Calculated properties

compound	system	method	remark	result
hydroxylated α-cristobalite SiO₂(101) surface with a single-silanol density of 4.9 OH/nm²	etch step (*CH2)2(*O)SiF + HCl(g) → (*CH2)(*O)SiClF + *CH3 (HCl breaking the Si-C back bond; CH2 in place of two of the site's O neighbours), 1.63 nm² supercell	ωB97M-V//r2SCAN+rVV10	not checked against measurements	adsorption energy of the unreacted molecule (negative = exothermic) -0.46 eV; reaction energy relative to the separated reactants -0.01 eV; energy of reaction at the most stable site found, referenced to the separated reactants -0.23 eV
wurtzite-structure GaN with 41.7% of its cation sites occupied by Er	zero pressure, one Ga₂₈Er₂₀N₄₈ SQS, single-domain state	GGA-PBEsol	not checked against measurements	elastic stiffness coefficient c11 (Voigt notation) 217 GPa; elastic stiffness coefficient c12 (Voigt notation) 120 GPa; elastic stiffness coefficient c13 (Voigt notation) 116 GPa; elastic stiffness coefficient c33 (Voigt notation) 181 GPa; elastic stiffness coefficient c44 (Voigt notation) 58 GPa
amorphous InGaZnO₄ cooled from the melt at 3 K/ps	O atom (bonded to 1 In and 2 Ga; 3.15 Å from the defect) at an O vacancy (charge +2; the missing O was bonded to 2 Ga and 1 Zn; nearest metals Ga at 1.9 Å, Zn at 1.9 Å, Ga at 2.0 Å, Zn at 3.2 Å and Zn at 3.3 Å)	HSE06 on r2SCAN geometries	such values missed their lab check; a learned potential made the glass	electric quadrupole coupling constant C_Q of the O-17 nucleus 6.05 MHz
a-GaZnO (Ga:Zn = 1:5)	nearest metal to an H on metal at an O vacancy holding one H (charge -1; with two electrons trapped on metals)	r2SCAN ΔSCF	not checked against measurements; a learned potential made the glass; some sites may ionize in a larger cell; most sites are probably less stable than at charge +1	1-sigma scatter of the Zn 2p core-electron binding energy shift (ΔCEBE) across 5 sites where the atom concerned is zinc 0.30 eV
a-InZnO (In:Zn = 1:1)	O atom (bonded to 2 In and 1 Zn; 3.70 Å from the defect) at interstitial H (charge -1; as H on metal; nearest metals Zn at 1.7 Å, Zn at 1.8 Å, In at 2.8 Å, Zn at 2.9 Å and Zn at 3.1 Å)	HSE06 on r2SCAN geometries	such values missed their lab check; a learned potential made the glass; usually not the lowest form at this charge	electric quadrupole coupling constant C_Q of the O-17 nucleus 4.79 MHz
bixbyite indium sesquioxide	tantalum atom occupying an indium lattice site (Ta_In), In(C2) site, q = +2, without phonon-carrier scattering, n_def = 1e20 cm⁻³	PBEsol (partly with r2SCAN force constants) + T-matrix and Boltzmann transport	the same calculation in r2SCAN missed its lab check on dopants that give free carriers; the defect's scattering is probably a little low	avg. phonon-defect scattering rate (ΔIFC only, f = 0.5 THz) 0.022 ns⁻¹; avg. phonon-defect scattering rate (ΔIFC only, f = 1 THz) 0.34 ns⁻¹; avg. phonon-defect scattering rate (ΔIFC only, f = 1.5 THz) 1.8 ns⁻¹; avg. phonon-defect scattering rate (ΔIFC only, f = 2 THz) 6.9 ns⁻¹; avg. phonon-defect scattering rate (ΔIFC only, f = 3 THz) 46 ns⁻¹; avg. phonon-defect scattering rate (ΔIFC only, f = 4 THz) 53 ns⁻¹
hydroxylated (1̄11) face of monoclinic-phase ZrO₂ bearing 4.5 bridging OH groups per square nanometer	N atom (in C12H33HfN4; bonded to 2 C and Hf; one of 2 alike) of reacted Hf(NEtMe)4 (turned into C12H33HfN4 (with H from the slab, on O and Zr)), coverage 0.75 × 10¹⁴ cm⁻²	PBEsol ΔSCF on r2SCAN+rVV10 geometries	not checked against measurements; other products may be lower	XPS chemical shift of N 1s referenced to N bonded to 2 C and one Hf in TEMAHf vapor -0.48 eV
self-trapped holes (a peroxide at charge +2) in amorphous In-Zn oxide (In:Zn = 5:1)	on atoms within a few Å of an O site at the top of the valence band, originally bonded to Zn at 1.97 Å, Zn at 1.99 Å, In at 2.11 Å, In at 2.28 Å	r2SCAN meta-GGA	a learned potential made the glass; not checked against measurements, and a related check on crystals missed; a single hole may be bound too weakly; one site in one model; the holes would rather be in the valence band	(2+/+) level's depth below the conduction band minimum 1.00 eV; (+/0) level's depth below the conduction band minimum 0.77 eV; (2+/+) level relative to the valence band maximum -0.25 eV; (+/0) level relative to the valence band maximum -0.02 eV
gas-phase electron-impact dissociative ionization CHF₂CF₂CHF₂ + e⁻ → F⁺ + CHF₂CFCHF₂ + 2e⁻	parent molecule: 1,1,2,2,3,3-hexafluoropropane	PBE0-D3(BJ)//ωB97X-D3(BJ)	-	0 K thermochemical threshold energy 22.26 eV
amorphous In-Ga oxide (In:Ga = 2:1)	O atom (bonded to 2 In and 1 Ga; 3.05 Å from the defect) at an O vacancy holding one H (charge -1; as H on metal; the missing O was bonded to 2 In and 1 Ga; nearest metals In at 1.8 Å, In at 2.2 Å, Ga at 2.9 Å, Ga at 3.2 Å and Ga at 3.2 Å)	LAK on r2SCAN geometries	such values missed their lab check; a learned potential made the glass; it may ionize in a larger cell; metals trap two of the electrons, and in HSE06 such forms are almost never as stable as charge +1	electric quadrupole coupling constant C_Q of the O-17 nucleus 3.94 MHz
interstitial C at the asymmetric 53° grain boundary (12 -10 -2 3)/(-4 -6 10 13) in hcp Ru	site ranked 64 of 123 from the most stable by a learned potential, 0.77 solute atoms per nm²	r2SCAN meta-GGA	-	closest C-Ru approach 1.97 Å; net atomic charge of the C solute from Bader analysis -0.87 e; Voronoi volume of the C solute 8.5 Å3
bare monoclinic HfO2(-111)	ordered monolayer of the carboxylic acid C13H10O2 (R-COOH → RCOO* + H*, R = biphenyl-4-yl, H* on a surface anion), 2.29 molecules per nm², 1 per cell	rev-vdW-DF2	not checked against measurements	monolayer formation energy per molecule from the uncoated substrate and the vapor (negative values favorable) -3.06 eV; areal reaction energy ΔE/A (uncoated surface and gas as reference, ΔE < 0 favorable) -7.0 eV/nm²